Simulation summary

compound  case  method  remark  result
orthorhombic Ti₆Ge₅(010) grown on hexagonal Ti₂InN(0001)  -  r2SCAN+rVV10  -  ideal work of separation (W_sep) 4.00 J/m^2; shortest film–substrate distance 2.53 Å; interfacial contact potential -0.01 eV
L12 ScRh₃(110) grown on tetragonal InGaP₂(100) [zincblende (110)]  -  r2SCAN+rVV10  -  shortest film–substrate distance 2.16 Å; interface dipole -0.68 eV
Pm-3m LiTl(110) on P-62m TaN(10-11)  -  r2SCAN+rVV10  -  ideal work of separation (W_sep) 1.86 J/m^2; shortest film–substrate distance 1.93 Å; interfacial contact potential -0.44 eV
GaN–a-Ti₀.₈La₀.₂O₁.₉ interface  -  dielectric-dependent PBE0  a learned potential made the glass  calculated Eg (insulator) 4.832 eV
P63/m Nb3Se4(10-10) on I222 Ag2BaSnSe4(001)  -  r2SCAN+rVV10  this method failed a lab check: work of separation  ideal work of separation (W_sep) 1.01 J/m^2
orthorhombic AgCu₂PS₄(110) grown on orthorhombic ScAlN₂(100) [wurtzite (11-20)]  -  r2SCAN+rVV10  -  ideal work of separation (W_sep) 1.15 J/m^2; shortest film–substrate distance 1.88 Å; interface dipole 1.52 eV
trigonal BaMg₂Sb₂(0001) grown on monoclinic Y₂S₃(101̄)  -  r2SCAN+rVV10  -  ideal work of separation (W_sep) 0.71 J/m^2; shortest film–substrate distance 2.36 Å; interface dipole -0.03 eV
P63/mmc La(0001) on I-42d AgAlTe2(101)  -  r2SCAN+rVV10 with HSE06 band edges  this method failed a lab check: a barrier's change between two metals on one substrate  Schottky barrier height for electrons 0.59 eV; Schottky barrier height for holes 1.37 eV
Rh(111)/Zr-terminated SrZrO₃(101)  -  r2SCAN+rVV10  this method failed a lab check: a work of adhesion's change between two substrates  separation work 1.61 J/m^2; work of adhesion (capped at twice the metal surface energy) 1.61 J/m^2; angle of contact 113 degrees
Ir in contact with BeTe(110)  -  r2SCAN with HSE06 band edges  this method failed a lab check: a barrier's change between two contacts on one III–V crystal; this method failed a lab check: a barrier's change between two nitrides or other such compounds on Si or Ge  Schottky barrier height for electrons 1.44 eV; Schottky barrier height for holes 0.97 eV
Ga in place of Ge or Si at the interface of NiSi0.5Ge0.5(010) on Si0.5Ge0.5(001)  1.62×10¹⁴ per cm²  r2SCAN  the Fermi level reaches a band edge; an idealized interface; this method failed its lab check  n-type Schottky barrier ΦBn 0.56 eV; p-type SBH 0.04 eV
a-SiO₂/Ti₃W interface  -  r2SCAN with HSE06 band edges  a learned potential made the glass; doubtful  Schottky barrier height for holes 5.496 eV